Calculated properties

Formula & Symmetry & System & Theory & Remark & Result \\
\hline
tetragonal Ta-Co-Cu-Al compound TaCoCuAl & No. 99 & (110)-oriented surface, 4.0 Å thick layer & hybrid DFT (HSE06) & - & mean density of states in a window of roughly ±0.2 eV centred on E$_F$ 0.609 states/eV per atom \\
orthorhombic Lu-Pd-Cu compound Lu$_2$PdCu & No. 26 & - & DFT (r2SCAN) & - & formation energy per atom -0.63 eV/atom \\
V4Co3Os & Im-3m & - & hybrid DFT (HSE06) & - & net magnetic moment μ 0.86 μB/atom \\
orthorhombic titanium silicide (Ti$_5$Si) & No. 65 & (100)-oriented surface, 5.9 Å thick layer & PET-OMAD-S (machine-learned potential) & - & surface energy 1.79 J m-2 \\
rhombohedral Ag$_3$VS$_3$Se & No. 160 & point defect $\mathrm{Cd_{Ag}}$, 1 in every 12 substituted & DFT (r2SCAN) & - & net spin magnetisation per cell 1 Bohr magnetons; maximum atom-resolved spin moment 0.705 Bohr magnetons \\
orthorhombic zinc zirconium germanide (Zn$_2$ZrGe$_2$) & No. 63 & - & DFT (PBEsol) & - & mean density of states in a window of roughly ±0.2 eV centred on E$_F$ 0.296 states/eV per atom; modulus of rigidity (Hill average) 54.35 GPa; Young's modulus (Voigt–Reuss–Hill average) 140.4 GPa; Poisson's ratio (Voigt–Reuss–Hill average) 0.292; longitudinal acoustic velocity (polycrystalline average) 4.949 km s⁻¹; polycrystalline transverse sound velocity 2.683 km s⁻¹ \\
orthorhombic Mn-Pt-Zn compound MnPt$_2$Zn$_8$ & No. 71 & (001)-oriented surface, 10.5 Å thick layer & hybrid DFT (HSE06) & not the ground state & net magnetic moment μ 0.33 μB/atom \\
Ti3GeO8 & P-4m2 & Ta substituting for Ti (site 1 of 2), 1 in 12 & hybrid DFT (HSE06) & - & theoretical energy gap between occupied and unoccupied states 0.000 eV \\
orthorhombic ordered CsAuI$_{1.75}$Br$_{1.25}$ & No. 35 & - & WC & doubtful: the cells may differ in a second way, such as a distortion that only some of them made, so their differences needn't come from the stated change & theoretical E$_{gap}$ 0.39 eV \\
tetragonal Pb$_3$Sn$_2$SeTe$_4$ & No. 139 & (100)-oriented surface, 8.9 Å thick layer & BEEF-vdW & doubtful: it includes the strain energy of another functional's geometry & surface energy 0.25 J m-2 \\
CuMoO4-III & P-1 & Cd substituting for Cu, 1 in 4 & optPBE-vdW & not the ground state & net spin magnetisation per cell 2.999 Bohr magnetons; maximum atom-resolved spin moment 0.594 Bohr magnetons \\
Y8Al & I4/mmm & - & PET-OMAD-S (machine-learned potential) & - & bulk modulus K 41 GPa \\
monoclinic SbGaS$_2$Te & No. 9 & (010)-oriented surface, 13.9 Å thick layer & HISS & - & valence band maximum below the vacuum level 5.86 eV \\
CaCo4As2 & - & (100) film, about 14 Å thick (on the ordered crystal's own axes) & hybrid DFT (HSE06) & - & theoretical E$_{gap}$ 0.00 eV \\
tetragonal zinc tin selenide (Zn$_2$SnSe$_4$) & No. 121 & point defect $\mathrm{In_{Sn}}$, 1 in every 5 substituted & vdW-DF2 & doubtful: it includes the strain energy of another functional's geometry & ΔE$_{sub}$ 0.21 eV \\
monoclinic tantalum molybdenum selenide (TaMo$_3$Se$_8$) & No. 6 & sheet, N = 2 layers & r²SCAN+rVV10 & - & mean density of states in a window of roughly ±0.2 eV centred on E$_F$ 0.341 states/eV per atom \\
hexagonal Sb$_2$Si$_3$S$_9$ & No. 176 & - & DFT (r2SCAN) & - & cell volume per atom 26.8 Å³ per atom \\
hexagonal Zr$_2$BTe & No. 194 & point defect $\mathrm{Br_{Te}}$, with 12.5% bromine & mBEEF & - & mean density of states in a window of roughly ±0.4 eV centred on E$_F$ 0.412 states/eV per atom \\
rhombohedral ordered In$_{0.2}$Ga$_{0.2}$Al$_{0.6}$P & No. 160 & - & PET-OMat-S (machine-learned potential) & - & cell volume per atom 21.9 Å³ per atom \\
trigonal BaCuO$_2$ (barium cuprate) & No. 152 & neutral point defect $\mathrm{V_{Cu}}$, simulation box of 36 atoms & DFT (r2SCAN) & - & average outward breathing displacement of the defect's nearest neighbours 0.191 Å; largest host-atom relaxation distance 0.289 Å \\
tetragonal Hf-Rh-Pt-In compound HfRhPtIn & No. 119 & (100)-oriented surface, 8.4 Å thick layer & DFT (PBEsol) & - & WF 4.35 eV \\
rhombohedral ordered In$_{0.75}$Ga$_{0.25}$As$_{0.25}$Sb$_{0.75}$ & No. 160 & - & SevenNet-l3i5 (machine-learned potential) & - & modulus of rigidity (Hill average) 15.01 GPa; Young's modulus (Voigt–Reuss–Hill average) 39.64 GPa; single-crystal elastic constant C11 59.70 GPa; single-crystal elastic constant C12 27.89 GPa; single-crystal elastic constant C13 24.05 GPa; single-crystal elastic constant C33 59.31 GPa \\
cubic zirconium nitride (Zr$_4$N) & No. 221 & point defect $\mathrm{C_{N}}$, 1 in every 8 substituted & r²SCAN+rVV10 & - & ΔE$_{sub}$ 2.43 eV \\
cubic Ba$_2$FeNbO$_6$ (barium ferroniobate) & No. 225 & - & r²SCAN+rVV10 & not the ground state & maximum atom-resolved spin moment 4.076 Bohr magnetons \\
ScIn2AlN4 & Pm & - & WC & - & direction-averaged hole mass m$_h$ (harmonic mean) 0.468 m_0 \\
trigonal ordered WS$_{0.5}$Se$_{0.5}$Te & No. 156 & point defect $\mathrm{As_{S}}$, 1 in every 4 substituted & DFT (LDA) & doubtful: it includes the strain energy of another functional's geometry & ΔE$_{sub}$ 1.65 eV \\
orthorhombic cadmium mercury telluride (Cd$_2$HgTe$_3$) & No. 44 & - & r²SCAN+D3(BJ)-ATM & - & formation energy per atom -0.41 eV/atom \\
cubic Hf-Rh-Pd-Sn compound HfRhPdSn & No. 216 & (110)-oriented surface, 6.9 Å thick layer & DFT (PBEsol) & - & WF 4.19 eV \\
monoclinic platinum boride (Pt$_5$B$_2$) & No. 15 & (110)-oriented surface, 9.0 Å thick layer & DFT (r2SCAN) & - & mean density of states in a window of roughly ±0.2 eV centred on E$_F$ 0.366 states/eV per atom \\
cubic magnesium titanium carbide (MgTi$_3$C) & No. 221 & neutral point defect $\mathrm{V_{C}}$, simulation box of 40 atoms & DFT (LDA) & - & mean density of states in a window of roughly ±0.4 eV centred on E$_F$ 0.787 states/eV per atom \\
L21 MnCu$_2$In & - & (110)-oriented surface, 4.3 Å thick layer & DFT (r2SCAN) & - & surface energy 1.16 J m-2 \\
monoclinic Ba-Ag-Sn compound Ba$_3$Ag$_4$Sn$_2$ & No. 12 & - & DFT (PBEsol) & - & bulk modulus K 38 GPa \\